r²SCAN gives a Zn atom (neighbours O at 1.93, 1.96 and 2.01 Å; nearest metal Zn at 2.81 Å; 1.47 Å from the defect) with the most spin in its sphere at an O vacancy (charge +1; the missing O was bonded to 1 In and 3 Zn; nearest metals Zn at 1.5 Å, Zn at 2.1 Å, In at 2.5 Å, Zn at 3.5 Å and Ga at 3.6 Å) in amorphous indium gallium zinc oxide with an atomic ratio of In:Ga:Zn = 2:1:2 (remark: a learned potential made the glass; it may ionize in a larger cell; this form is never the stable one in HSE06) a s-projected atomic spin population (PAW sphere) of 0.085 electrons, a p-electron spin moment of the atom within its PAW sphere of 0.069 electrons and a d component of the site-projected spin magnetisation (PAW sphere) of -0.010 electrons. HSE06 on r²SCAN geometries predicts that an O atom (neighbours Zn at 2.04 Å (which has 4 O), Zn at 2.09 Å (4 O), Zn at 2.09 Å (4 O), In at 2.18 Å (5 O); 2.44 Å from the defect) at interstitial H (charge 0; as H on metal; nearest metals Zn at 1.7 Å, In at 2.2 Å, Zn at 2.5 Å, Ga at 2.8 Å and In at 3.1 Å) in reduced-density amorphous InGaZnO$_{4}$ (ρ = 5.24 g cm⁻³) (remark: a learned potential made the glass; the structure isn't a minimum in HSE06; this form is never the stable one in HSE06) has a s-projected atomic spin population (PAW sphere) of 0.006 electrons and a p-electron spin moment of the atom within its PAW sphere of 0.139 electrons. LAK on r²SCAN geometries gives an O atom (neighbours Ga at 1.86 Å (which has 4 O), In at 2.15 Å (5 O), In at 2.18 Å (4 O); 3.04 Å from the defect) at an O vacancy (charge +1; the missing O was bonded to 2 In and 1 Ga; nearest metals Ga at 1.7 Å, In at 1.9 Å, In at 2.7 Å, Ga at 3.1 Å and Ga at 3.2 Å) in a-In-Ga-O (cation ratio In:Ga = 1:1) (remark: a learned potential made the glass; this form is never the stable one in HSE06) a s-projected atomic spin population (PAW sphere) of 0.008 electrons and a p-electron spin moment of the atom within its PAW sphere of 0.086 electrons. HSE06 on r²SCAN geometries gives an O atom (neighbours Ga at 1.82 Å (which has 3 O), Zn at 1.89 Å (5 O), Zn at 1.93 Å (4 O); 2.41 Å from the defect) at an O vacancy (charge +1; the missing O was bonded to 1 In, 2 Ga and 1 Zn; nearest metals Ga at 1.8 Å, In at 1.9 Å, Ga at 2.1 Å, Zn at 2.5 Å and Zn at 3.5 Å) in amorphous indium gallium zinc oxide with an atomic ratio of In:Ga:Zn = 1:2:1 (remark: a learned potential made the glass; this form is never the stable one in HSE06) a s-projected atomic spin population (PAW sphere) of 0.004 electrons and a p-electron spin moment of the atom within its PAW sphere of 0.050 electrons. HSE06 on r²SCAN geometries gives an O atom (neighbours Ga at 1.84 Å (which has 3 O), Ga at 1.92 Å (5 O), Zn at 2.12 Å (4 O), In at 2.58 Å (6 O); 3.24 Å from the defect) at an O vacancy (charge +1; the missing O was bonded to 2 Ga and 1 Zn; nearest metals Ga at 1.9 Å, Ga at 1.9 Å, Zn at 2.8 Å, Ga at 3.2 Å and Ga at 3.3 Å) in amorphous indium gallium zinc oxide with an atomic ratio of In:Ga:Zn = 1:3:2 (remark: a learned potential made the glass; this form is never the stable one in HSE06) a s-projected atomic spin population (PAW sphere) of 0.003 electrons and a p-electron spin moment of the atom within its PAW sphere of 0.083 electrons. HSE06 on r²SCAN geometries predicts that an In atom (neighbours O at 2.10, 2.11, 2.12 and 2.19 Å; nearest metal In at 2.94 Å; 2.21 Å from the defect) at an O vacancy holding one H (charge 0; as H on metal; the missing O was bonded to 3 In and 1 Ga; nearest metals In at 2.0 Å, Ga at 2.1 Å, In at 2.2 Å, In at 2.3 Å and Zn at 3.2 Å) in amorphous indium gallium zinc oxide with an atomic ratio of In:Ga:Zn = 3:1:2 (remark: a learned potential made the glass; it may ionize in a larger cell; this form is never the stable one in HSE06) has a s-projected atomic spin population (PAW sphere) of 0.073 electrons, a p-electron spin moment of the atom within its PAW sphere of 0.055 electrons and a d component of the site-projected spin magnetisation (PAW sphere) of 0.014 electrons. HSE06 on r²SCAN geometries predicts that an H atom (neighbours Ga at 1.79 Å (which has 3 O), Ga at 2.16 Å (4 O); nearest O at 2.32 and 2.51 Å; H at 0.910 Å) at an O vacancy holding two H (charge +1; as H2; the missing O was bonded to 4 Ga; nearest metals Ga at 1.9 Å, Ga at 2.2 Å, Ga at 2.3 Å, Ga at 2.3 Å and Ga at 3.3 Å) in a-In-Ga-O (cation ratio In:Ga = 1:2) (remark: a learned potential made the glass; this form is never the stable one in HSE06) has a s-projected atomic spin population (PAW sphere) of 0.030 electrons. r²SCAN gives a Ga atom (neighbours O at 1.81, 1.86, 1.87 and 1.89 Å; nearest metal Ga at 3.09 Å; 5.15 Å from the defect) at an O vacancy holding one H (charge 0; as H on metal; the missing O was bonded to 2 Ga and 1 Zn; nearest metals Ga at 1.6 Å, Ga at 1.8 Å, Zn at 2.2 Å, Ga at 2.9 Å and Ga at 3.1 Å) in a-Ga-Zn-O (cation ratio Ga:Zn = 5:1) (remark: a learned potential made the glass; it may ionize in a larger cell; this form is never the stable one in HSE06) a s-projected atomic spin population (PAW sphere) of 0.009 electrons, a p-electron spin moment of the atom within its PAW sphere of 0.003 electrons and a d component of the site-projected spin magnetisation (PAW sphere) of 0.001 electrons. LAK on r²SCAN geometries gives an In atom (neighbours O at 2.12, 2.12, 2.13, 2.18, 2.39 and 2.50 Å; nearest metal Zn at 3.01 Å; 5.82 Å from the defect) at an O vacancy holding one H (charge 0; as H on metal; the missing O was bonded to 2 In, 1 Ga and 1 Zn; nearest metals Ga at 2.0 Å, In at 2.1 Å, In at 2.2 Å, Zn at 2.4 Å and In at 3.4 Å) in amorphous In-Ga-Zn oxide (In:Ga:Zn = 5:1:3) (remark: a learned potential made the glass; this form is never the stable one in HSE06) a s-projected atomic spin population (PAW sphere) of 0.001 electrons, a p-electron spin moment of the atom within its PAW sphere of 0.001 electrons and a d component of the site-projected spin magnetisation (PAW sphere) of 0.000 electrons. LAK on r²SCAN geometries gives a Zn atom (neighbours O at 1.89, 1.94 and 2.02 Å; nearest metal In at 3.04 Å; 1.84 Å from the defect) at an O vacancy (charge +1; the missing O was bonded to 2 In and 2 Zn; nearest metals Zn at 1.8 Å, In at 2.2 Å, In at 2.5 Å, Zn at 2.6 Å and Ga at 3.3 Å) in amorphous indium gallium zinc oxide with an atomic ratio of In:Ga:Zn = 1:1:2 (remark: a learned potential made the glass; this form is never the stable one in HSE06) a s-projected atomic spin population (PAW sphere) of 0.029 electrons, a p-electron spin moment of the atom within its PAW sphere of 0.036 electrons and a d component of the site-projected spin magnetisation (PAW sphere) of 0.014 electrons. LAK on r²SCAN geometries predicts that an O atom (neighbours Ga at 1.87 Å (which has 4 O), In at 2.09 Å (4 O), In at 2.14 Å (5 O); 2.57 Å from the defect) at an O vacancy holding one H (charge 0; as H on metal; the missing O was bonded to 2 In, 1 Ga and 1 Zn; nearest metals In at 1.9 Å, In at 2.0 Å, In at 2.6 Å, In at 2.8 Å and Ga at 3.4 Å) in amorphous indium gallium zinc oxide with an atomic ratio of In:Ga:Zn = 2:3:1 (remark: a learned potential made the glass; this form is never the stable one in HSE06) has a s-projected atomic spin population (PAW sphere) of 0.007 electrons and a p-electron spin moment of the atom within its PAW sphere of 0.074 electrons. LAK on r²SCAN geometries predicts that a Zn atom (neighbours O at 1.93, 1.95 and 1.96 Å; H at 1.68 Å; nearest metal Zn at 2.89 Å; 1.68 Å from the defect) at interstitial H (charge 0; as H on metal; nearest metals Zn at 1.7 Å, Zn at 1.9 Å, Ga at 2.9 Å, Zn at 3.6 Å and Ga at 3.7 Å) in amorphous Ga-Zn oxide (Ga:Zn = 1:2) (remark: a learned potential made the glass; the structure isn't a minimum in HSE06; this form is never the stable one in HSE06) has a s-projected atomic spin population (PAW sphere) of -0.012 electrons, a p-electron spin moment of the atom within its PAW sphere of 0.014 electrons and a d component of the site-projected spin magnetisation (PAW sphere) of 0.089 electrons. LAK on r²SCAN geometries predicts that an O atom (neighbours Ga at 1.84 Å (which has 3 O), Ga at 1.92 Å (4 O), In at 2.12 Å (6 O); 2.73 Å from the defect) at an O vacancy (charge +1; the missing O was bonded to 3 In and 1 Ga; nearest metals Ga at 1.8 Å, In at 2.3 Å, In at 2.6 Å, In at 2.7 Å and In at 3.7 Å) in amorphous In-Ga-Zn oxide (In:Ga:Zn = 3:2:1) (remark: a learned potential made the glass; this form is never the stable one in HSE06) has a s-projected atomic spin population (PAW sphere) of 0.008 electrons and a p-electron spin moment of the atom within its PAW sphere of 0.053 electrons. r²SCAN predicts that a Ga atom (neighbours O at 1.78, 1.84, 1.85 and 1.87 Å; nearest metal Zn at 2.70 Å; 2.51 Å from the defect) at interstitial H (charge 0; as H on metal; nearest metals Zn at 1.8 Å, Zn at 2.3 Å, Zn at 2.3 Å, Ga at 2.3 Å and Ga at 2.5 Å) in amorphous indium gallium zinc oxide with an atomic ratio of In:Ga:Zn = 4:1:1 (remark: a learned potential made the glass; the structure isn't a minimum in HSE06; this form is never the stable one in HSE06) has a s-projected atomic spin population (PAW sphere) of -0.002 electrons, a p-electron spin moment of the atom within its PAW sphere of -0.004 electrons and a d component of the site-projected spin magnetisation (PAW sphere) of -0.001 electrons. HSE06 on r²SCAN geometries gives a Zn atom (neighbours O at 1.99, 2.04 and 2.06 Å; H at 1.71 Å; nearest metal Ga at 3.13 Å; 1.71 Å from the defect) at an O vacancy holding one H (charge 0; as H on metal; the missing O was bonded to 4 Zn; nearest metals Zn at 2.0 Å, Zn at 2.0 Å, Zn at 2.0 Å, Zn at 2.2 Å and Zn at 3.2 Å) in amorphous indium gallium zinc oxide with an atomic ratio of In:Ga:Zn = 1:3:6 (remark: a learned potential made the glass; it may ionize in a larger cell; this form is never the stable one in HSE06) a s-projected atomic spin population (PAW sphere) of -0.004 electrons, a p-electron spin moment of the atom within its PAW sphere of 0.002 electrons and a d component of the site-projected spin magnetisation (PAW sphere) of 0.007 electrons. HSE06 on r²SCAN geometries gives a Ga atom (neighbours O at 1.84, 1.88, 1.90 and 1.92 Å; nearest metal Ga at 3.02 Å; 6.54 Å from the defect) at an O vacancy (charge +1; the missing O was bonded to 3 Ga; nearest metals Ga at 1.5 Å, Ga at 2.2 Å, Ga at 2.6 Å, Zn at 3.3 Å and Ga at 3.3 Å) in a-Ga-Zn-O (cation ratio Ga:Zn = 2:1) (remark: a learned potential made the glass; this form is never the stable one in HSE06) a s-projected atomic spin population (PAW sphere) of 0.008 electrons, a p-electron spin moment of the atom within its PAW sphere of 0.007 electrons and a d component of the site-projected spin magnetisation (PAW sphere) of 0.001 electrons. LAK on r²SCAN geometries predicts that an In atom (neighbours O at 2.10, 2.11, 2.18, 2.19 and 2.26 Å; nearest metal Ga at 3.17 Å; 5.65 Å from the defect) at an O vacancy (charge +1; the missing O was bonded to 1 In and 3 Zn; nearest metals In at 2.0 Å, Zn at 2.4 Å, Zn at 2.5 Å, Zn at 2.7 Å and Zn at 3.7 Å) in amorphous indium gallium zinc oxide with an atomic ratio of In:Ga:Zn = 5:1:6 (remark: a learned potential made the glass; this form is never the stable one in HSE06) has a s-projected atomic spin population (PAW sphere) of 0.003 electrons, a p-electron spin moment of the atom within its PAW sphere of 0.003 electrons and a d component of the site-projected spin magnetisation (PAW sphere) of 0.001 electrons. r²SCAN predicts that an O atom (neighbours Ga at 1.90 Å (which has 5 O), Ga at 1.91 Å (4 O), Ga at 1.92 Å (3 O); 3.11 Å from the defect) at an O vacancy (charge +1; the missing O was bonded to 3 Ga; nearest metals Ga at 1.7 Å, Ga at 2.7 Å, Ga at 2.7 Å, Ga at 3.2 Å and Ga at 3.3 Å) in a-In-Ga-O (cation ratio In:Ga = 1:5) (remark: a learned potential made the glass; this form is never the stable one in HSE06) has a s-projected atomic spin population (PAW sphere) of 0.006 electrons and a p-electron spin moment of the atom within its PAW sphere of 0.041 electrons. LAK on r²SCAN geometries predicts that an In atom (neighbours O at 2.13, 2.16, 2.28, 2.29 and 2.39 Å; nearest metal Ga at 3.21 Å; 1.94 Å from the defect) with the most spin in its sphere at an O vacancy (charge +1; the missing O was bonded to 3 In and 1 Ga; nearest metals In at 1.9 Å, In at 2.0 Å, Ga at 2.4 Å, In at 2.8 Å and Zn at 3.3 Å) in amorphous In-Ga-Zn oxide (In:Ga:Zn = 2:1:1) (remark: a learned potential made the glass; it may ionize in a larger cell; this form is never the stable one in HSE06) has a s-projected atomic spin population (PAW sphere) of 0.138 electrons, a p-electron spin moment of the atom within its PAW sphere of 0.067 electrons and a d component of the site-projected spin magnetisation (PAW sphere) of -0.001 electrons. LAK on r²SCAN geometries predicts that an O atom (neighbours Zn at 1.95 Å (which has 4 O), Zn at 1.97 Å (4 O), Zn at 1.99 Å (3 O), Zn at 2.04 Å (4 O); 3.16 Å from the defect) at an O vacancy (charge +1; the missing O was bonded to 1 Ga and 2 Zn; nearest metals Zn at 1.7 Å, Zn at 1.8 Å, Ga at 2.5 Å, Zn at 2.7 Å and Zn at 2.8 Å) in a-Ga-Zn-O (cation ratio Ga:Zn = 1:5) (remark: a learned potential made the glass; this form is never the stable one in HSE06) has a s-projected atomic spin population (PAW sphere) of 0.004 electrons and a p-electron spin moment of the atom within its PAW sphere of 0.051 electrons. HSE06 on r²SCAN geometries gives an O atom (neighbours Ga at 1.93 Å (which has 3 O), Ga at 1.93 Å (4 O), Zn at 2.00 Å (5 O), Zn at 2.12 Å (4 O); 2.09 Å from the defect) at an O vacancy (charge +1; the missing O was bonded to 2 Ga and 1 Zn; nearest metals Ga at 1.6 Å, Zn at 1.8 Å, Ga at 2.0 Å, Ga at 3.3 Å and Ga at 3.4 Å) in amorphous indium gallium zinc oxide with an atomic ratio of In:Ga:Zn = 1:1:4 (remark: a learned potential made the glass; it may ionize in a larger cell; this form is never the stable one in HSE06) a s-projected atomic spin population (PAW sphere) of 0.009 electrons and a p-electron spin moment of the atom within its PAW sphere of 0.030 electrons. HSE06 on r²SCAN geometries gives a Ga atom (neighbours O at 1.89, 1.91, 1.92, 1.97 and 2.07 Å; nearest metal Ga at 2.86 Å; 4.48 Å from the defect) at an O vacancy (charge +1; the missing O was bonded to 3 Ga; nearest metals Ga at 1.8 Å, Ga at 2.1 Å, Ga at 3.0 Å, Ga at 3.2 Å and Ga at 3.3 Å) in Ga$_{2}$O$_{3}$ in the amorphous phase (remark: a learned potential made the glass; this form is never the stable one in HSE06) a s-projected atomic spin population (PAW sphere) of 0.001 electrons, a p-electron spin moment of the atom within its PAW sphere of 0.001 electrons and a d component of the site-projected spin magnetisation (PAW sphere) of 0.000 electrons. LAK on r²SCAN geometries gives an In atom (neighbours O at 2.12, 2.12, 2.16, 2.24, 2.27 and 2.38 Å; nearest metal In at 3.18 Å; 6.56 Å from the defect) at an O vacancy holding one H (charge 0; as H on metal; the missing O was bonded to 2 In and 1 Ga; nearest metals Ga at 1.9 Å, In at 2.2 Å, In at 2.3 Å, In at 3.4 Å and In at 3.5 Å) in amorphous In-Ga oxide (In:Ga = 2:1) (remark: a learned potential made the glass; this form is never the stable one in HSE06) a s-projected atomic spin population (PAW sphere) of 0.002 electrons, a p-electron spin moment of the atom within its PAW sphere of 0.001 electrons and a d component of the site-projected spin magnetisation (PAW sphere) of 0.001 electrons. HSE06 on r²SCAN geometries predicts that an In atom (neighbours O at 2.17, 2.19, 2.21, 2.29, 2.29 and 2.34 Å; nearest metal Ga at 3.18 Å; 2.3 Å from the defect) at an O vacancy holding one H (charge 0; as H on metal; the missing O was bonded to 1 In, 2 Ga and 1 Zn; nearest metals Ga at 1.8 Å, Zn at 2.1 Å, In at 2.3 Å, Ga at 2.5 Å and Ga at 3.5 Å) in amorphous indium gallium zinc oxide with an atomic ratio of In:Ga:Zn = 1:4:1 (remark: a learned potential made the glass; it may ionize in a larger cell; this form is never the stable one in HSE06) has a s-projected atomic spin population (PAW sphere) of 0.008 electrons, a p-electron spin moment of the atom within its PAW sphere of 0.002 electrons and a d component of the site-projected spin magnetisation (PAW sphere) of 0.000 electrons. HSE06 on r²SCAN geometries predicts that an O atom (neighbours Ga at 1.85 Å (which has 4 O), Ga at 1.86 Å (5 O), Ga at 1.96 Å (4 O); 2.92 Å from the defect) at an O vacancy (charge +1; the missing O was bonded to 2 Ga and 1 Zn; nearest metals Ga at 1.8 Å, Ga at 1.9 Å, Zn at 2.6 Å, Ga at 3.5 Å and Ga at 3.8 Å) in a-Ga-Zn-O (cation ratio Ga:Zn = 1:1) (remark: a learned potential made the glass; this form is never the stable one in HSE06) has a s-projected atomic spin population (PAW sphere) of 0.004 electrons and a p-electron spin moment of the atom within its PAW sphere of 0.048 electrons. HSE06 on r²SCAN geometries predicts that an In atom (neighbours O at 2.11, 2.12, 2.15, 2.18 and 2.24 Å; nearest metal Ga at 3.00 Å; 2.11 Å from the defect) at an O vacancy (charge +1; the missing O was bonded to 3 In; nearest metals In at 2.0 Å, In at 2.1 Å, In at 2.3 Å, In at 3.3 Å and Ga at 3.6 Å) in amorphous indium gallium zinc oxide with an atomic ratio of In:Ga:Zn = 3:1:1 (remark: a learned potential made the glass; it may ionize in a larger cell; this form is never the stable one in HSE06) has a s-projected atomic spin population (PAW sphere) of 0.044 electrons, a p-electron spin moment of the atom within its PAW sphere of 0.029 electrons and a d component of the site-projected spin magnetisation (PAW sphere) of 0.009 electrons.